Within HSE, an O vacancy with extra SH, near the a-Al2O3/a-InGaZnO4 interface (at a depth of 0.2 Å in amorphous InGaZnO4 from interface 1) (remark: one site in one model; a lower structure may be missing; the passivant doesn't stay bonded at the defect; an unsure charge correction; not checked against measurements) is found to have a passivation reaction energy (negative if exothermic) exchanging atoms with orthorhombic S8 and H2 molecules (Fermi level at mid-gap of amorphous InGaZnO4) of -2.16 eV and a passivation reaction energy with H2S as source and 1/2 H2 as by-product, EF at mid-gap of amorphous InGaZnO4 (negative if exothermic) of -1.73 eV.

Within optB88-vdW on rev-vdW-DF2 geometries, an ordered monolayer of the alcohol C8H18O (R-OH → RO* + H*, R = octyl, H* on a surface anion) on bare tetragonal SrTiO3(001), TiO2-ended (3-molecule cell, 4.95 molecules/nm²) (remark: not checked against measurements) is found to have an energy change per molecule on reaction of the gas with the uncoated surface (negative if energy is released) of -2.21 eV.

Within r2SCAN+rVV10//rev-vdW-DF2, C2H5 on (CH3)3CN/Mo(110) at a precoverage of 2.9 (CH3)3CN/nm² (1.75 nm² surface supercell) (remark: the same calculation in rev-vdW-DF2 missed its lab check on clean surfaces; the clean surface's cell may differ in width) is found to have a change in E_ads with respect to the pristine surface (positive = less strongly bound) of 0.30 eV.

Within RPBE//rev-vdW-DF2, the reaction Rh(CH2CHCHCH2)(Cp)* → Rh(Cp)* + CH2CHCHCH2* on Rh(211) precovered with 7.9 O per nm² (1.78 nm² cell) (remark: the surface itself rearranges; the layer rearranges into a higher form than its reference, and a lower one may exist; only an estimate, as no saddle converged; it binds differently on the clean surface) is found to have an ETS(covered) − ETS(clean), both relative to the gas phase of 2.16 eV.

Within RPBE//rev-vdW-DF2, the reaction SiH2I2* → SiHI2* + H* on Si-terminated CoSi2(111) precovered with 1.8 PF3 per nm² (1.12 nm² surface supercell) (remark: any barrier to entering the layer is left out) is found to have an ETS relative to the gas-phase reactant of 0.88 eV.

gaseous Bi(SiH3) (name: (silyl)bismuth) was studied in G0W0@ωB97X-D3(BJ)//ωB97X-D3(BJ) (remark: not checked against measurements), where its binding energy of the occupied level numbered 1 from the HOMO, degenerate sets counted once equals 8.4 eV, its binding energy of the occupied level numbered 2 from the HOMO, degenerate sets counted once equals 9.2 eV, its binding energy of the occupied level numbered 3 from the HOMO, degenerate sets counted once equals 9.7 eV, its binding energy of the occupied level numbered 4 from the HOMO, degenerate sets counted once equals 12.5 eV, its binding energy of the occupied level numbered 5 from the HOMO, degenerate sets counted once equals 16.3 eV and its binding energy of the occupied level numbered 6 from the HOMO, degenerate sets counted once equals 17.1 eV.

Zn2SnO4 (P4122) with H on 3.12% of the O sites (1.5×10²¹ cm⁻³) (periodic array of neutral dopants, site beside 3 Zn and 1 Sn, at the undoped r2SCAN lattice, site symmetry 1, no spin-orbit coupling) was studied in TASK on r2SCAN geometries (remark: the same calculation in HSE06 missed its lab check), where its m*_opt ∥ c (undoped host, rigid bands, same n) equals 0.482 mₑ and its m*_opt ⊥ c (undoped host, rigid bands, same n) equals 0.489 mₑ.

An O atom (neighbours Ga at 1.82 Å (which has 4 O), Zn at 1.97 Å (4 O), Zn at 2.04 Å (4 O), Zn at 2.07 Å (4 O)) in amorphous Ga-Zn oxide (Ga:Zn = 1:5) (defect-free, quenched sample 5, 1 eV broadening, energy scale calibrated to ZnO's measured peak) was studied in r2SCAN with a full core hole (remark: not checked against measurements; a learned potential made the glass), where its O K-edge XANES peak cross-section (only peak) equals 1.21 Mb.

Within binary-encounter-Bethe (BEB) theory on G0W0 levels//ωB97X-D3(BJ), gaseous Rh(SiH3) (name: (silyl)rhodium) (remark: not checked against measurements) is found to have a peak total electron-impact ionisation cross-section of 12.3 Å² and an electron energy at the peak of the ionisation cross section of 63 eV.

the tetragonal polymorph of Hf0.5Zr0.5O2 (P42/nmc) with 6.25% of its cation sites taken by Al and 6.25% by P (σ = 0, single SQS configuration, Hf14Zr14Al2P2O64) was studied in r²SCAN (remark: the same calculation in r2SCAN+rVV10 missed its lab check; the tetragonal cell is distorted, and is tetragonal only on average), where its energy relative to the polar orthorhombic Pca2_1 phase equals -95.9 meV per formula unit.

a freestanding (001)-oriented Hf0.5Zr0.5O2 thin film 8 cation layers thick, cut from the ferroelectric orthorhombic Pca2_1 phase (polar c axis, alternating Hf/Zr planes, 1 × (F⁻ added to the positive face, O → F on the negative face) per 26 Å² surface cell) was studied in PBEsol on r2SCAN+rVV10 geometries (remark: not checked against measurements; rough, as the bare film leaves this phase), where its reaction energy per pair of surface charges added to the bare film, consuming HF and releasing H2O (negative = favorable) equals -1.197 eV.

Within rev-vdW-DF2//r2SCAN+rVV10, the reaction O-Si(OEt)3* + OH → O-Si(OEt)2(OCHMe)* + H2O (hydrogen abstraction by a radical; following O-H* + Si(OEt)4 → O-Si(OEt)3* + EtOH; the grafted Si is bonded to one O of the surface) on (101) surface of α-cristobalite SiO2 with 4.9 Q³ silanols per nm² (1.63 nm² surface cell) (remark: not checked against measurements; no saddle was found) is found to have an overall barrier for reaction and desorption, taken as the largest uphill energy difference from any earlier to any later state of 0.68 eV.